First-principles data

spin-polarised PBEsol predicts that platinum with successive overlayers of Co1, Re1 and Ag1 (strain −0.8%) has a work function (WF) of 4.82 eV and an ideal work of separation of the cap layer of 7.02 J/m2. VASP (PBE+U) predicts that the MnO/MgO/Mo(100) heterostructure (ε = −2%) has a work function (WF) of 2.21 eV, an ordering energy E_ord of 16.2 meV and a separation work of 2.06 J/m2. Our DFT code (PBE) predicts that Ag(100)|MgO|NiO|ZnO at +0.3% strain has a work function (WF) of 3.57 eV, an ordering energy E_ord of 211 meV and a separation work of 0.407 J/m2. spin-polarised PBEsol predicts that osmium with successive overlayers of Co2, Re1 and Ag1 (strain +0.5%) has a work function (WF) of 4.77 eV and an ideal work of separation of the cap layer of 6.67 J/m2. Our DFT code (r²SCAN) gives Pd(100)|NiO|NiO|NiO at −1.2% strain a work function (WF) of 3.95 eV, an ordering energy E_ord of 122 meV, a thin-film stress of -23.6 N/m and a separation work of 1.51 J/m2. Our DFT code (r²SCAN) gives NiO/NiO/MgO/Au(100) at −1.5% strain a work function (WF) of 4.18 eV, an ordering energy E_ord of 118 meV, a thin-film stress of -0.860 N/m and a separation work of 0.653 J/m2. Our DFT code (PBE) predicts that Ag(100)|MgO|NiO at −1.2% strain has a work function (WF) of 4.31 eV, an ordering energy E_ord of 117 meV, a thin-film stress of -0.581 N/m and a separation work of 0.381 J/m2. Quantum ESPRESSO (ultrasoft) gives Ru (substrate)/Co3/Cu2 (cap) a work function (WF) of 4.65 eV and an ideal work of separation of the cap layer of 3.77 J/m2.